Simulation summary

At the PBEsol on r2SCAN geometries level, dissolved Ni in TaC [Fm-3m] (rich limits set by the pure elements or spontaneous vacancies, ignoring other compounds) (remark: the same calculation in r2SCAN missed its lab check) shows an equilibrium activation energy for diffusion by the C vacancy mechanism, relative to its most stable site (Ta-rich limit) of 2.70 eV and an equilibrium activation energy for diffusion by the C vacancy mechanism, relative to its most stable site (C-rich limit) of 3.13 eV.
According to r2SCAN, dissolved Pt in TiC [Fm-3m] (rich limits set by the pure elements or spontaneous vacancies, ignoring other compounds) (remark: this method missed its lab check) has an equilibrium activation energy for diffusion by the C vacancy mechanism, relative to its most stable site (Ti-rich limit) of 3.07 eV and an equilibrium activation energy for diffusion by the C vacancy mechanism, relative to its most stable site (C-rich limit) of 5.47 eV.